| Formula | Symmetry | Case | Method | Remark | Result |
|---|---|---|---|---|---|
| La2Pd4As3Te | C222 | Sn substituting for As (5-fold site), 1 in 9 | r2SCAN | - | DOS within ~0.4 eV of EF 0.430 states/eV per atom |
| Zr2Pd2Cu2GaAl | P-4m2 | - | r2SCAN+SOC | - | heat of formation -0.6 eV per atom |
| LuCu2O4 | I41/a | neutral lutetium vacancy (V(Lu)), supercell size: 28 atoms | vdW-DF2 | - | DOS within ~0.4 eV of EF 0.334 states/eV per atom; net spin magnetic moment per cell 0.000 μ_B; largest single-site spin moment (m_max) 0.000 μ_B |
| KBiSSe | R3m | (11-20) surface, 10.4-Å-thick slab | HSE06 | - | calculated band gap Eg 2.0 eV |
| pyrite-type PbO2 | - | magnesium atom occupying a lead lattice site (Mg(Pb)), x_Mg = 12.5% | HSE06 | doubtful: the moment doesn't fit the electron count, so bands are partly filled on this k-mesh | calculated gap between the highest occupied and lowest unoccupied levels 0.000 eV; net spin magnetic moment per cell 2.25 μ_B; largest single-site spin moment (m_max) 0.319 μ_B |
| KCaAs | P4/nmm | neutral arsenic vacancy (V(As)), supercell size: 24 atoms | r2SCAN | - | average displacement of first-nearest-neighbor atoms away from the defect site -0.063 Å; maximum atomic displacement in the host lattice 0.236 Å |
| Cu2Al3 | P-3m1 | zirconium atom occupying an aluminum lattice site (Zr(Al)) (6-fold site), 1-in-27 replacement | PET-OMat-S (machine-learned potential) | - | substitutional energy 0.8 eV |
| Sn3Ge2SiN8 | R3m | neutral nitrogen vacancy (V(N)) (site 4 of 4), supercell size: 56 atoms | HISS | - | largest single-site spin moment (m_max) 0.105 μ_B |
| YPd5Si | P4/mmm | copper atom occupying a palladium lattice site (Cu(Pd)) (12-fold site), 1-in-20 replacement | r2SCAN | - | DOS within ~0.4 eV of EF 0.182 states/eV per atom |
| NaLiCO3 | P63/mmc | - | GW (G0W0@HSE06) | - | calculated band gap Eg 6.2 eV |
| LaYGa2 | I4/mmm | - | HSE06 | - | DOS within ~0.4 eV of EF 0.342 states/eV per atom |
| LiPd2 | Fd-3m | copper atom occupying a lithium lattice site (Cu(Li)), 1-in-8 replacement | PBEsol | - | substitutional energy 1.6 eV |
| InAl4PAs4 | Imm2 | neutral phosphorus-on-indium antisite defect (P(In)), 50-atom supercell, referenced to the pure elements | PBEsol | - | formation energy E_f 1.9 eV |
| VSn2PtS7Te | Cm | - | SevenNet-0 (machine-learned potential) | - | modulus of rigidity (Hill average) 13.60 GPa; modulus of elasticity (Hill average) 35.46 GPa; maximum zone-centre phonon frequency ω_max of the modelled cell 320.3 cm-1; ΔH_mix relative to Sn3PtS7Te (R3m) and V3PtS7Te (R3m) -2.726 meV atom⁻¹; VRH Poisson's ratio 0.304; polycrystalline longitudinal sound velocity 3.126 km s⁻¹ |
| CsSnTe2S | P-1 | chlorine atom occupying a sulfur lattice site (Cl(S)), 1-in-6 replacement | HSE06 | - | calculated max. energy gap near EF 0.609 eV; calculated gap between the highest occupied and lowest unoccupied levels 0.000 eV |
| LaAg2Al2 | Cmme | - | HISS | - | DOS within ~0.4 eV of EF 0.457 states/eV per atom |
| Cu3Au-type TiIr3 | - | tungsten atom occupying an iridium lattice site (W(Ir)), 1-in-24 replacement | r2SCAN | - | lattice parameter a 3.860 Å; average of the 12 shortest interatomic distances from the doping site 2.749 Å; volumetric strain based on volume per atom 0.712 % |
| PtTe5 | Cmmm | (100) surface, 4.1 Å film | MS-B86bl | doubtful | work function 4.9 eV |
| Ag5Al6 | C2/m | germanium atom occupying an aluminum lattice site (Ge(Al)) (next to 2 Ag and 10 Al), 1-in-18 replacement | HSE06 | doubtful: it includes the strain energy of another functional's geometry | substitutional energy 0.4 eV |
| Mn3Ga2Al2 | C2/m | (100) surface, 8.1-Å-thick slab | N12 | - | work function 4.2 eV |
| CaPt2AlGe | P4/nmm | - | mBEEF | - | DOS within ~0.4 eV of EF 0.516 states/eV per atom |
| V2OF4 | P-1 | neutral F vacancy (3-fold site), 28-atom cell | PBEsol+U | - | calculated max. energy gap near EF 0.789 eV; calculated gap between the highest occupied and lowest unoccupied levels 0.789 eV |
| Mg3Ag2Ga4Al2 | P-3m1 | - | BEEF-vdW | doubtful: it includes the strain energy of another functional's geometry | heat of formation 0.0 eV per atom |
| WCrMn4 | F-43m | neutral manganese-on-tungsten antisite defect (Mn(W)), supercell size: 24 atoms | r2SCAN | doubtful | average displacement of first-nearest-neighbor atoms away from the defect site -0.013 Å; maximum atomic displacement in the host lattice 0.040 Å |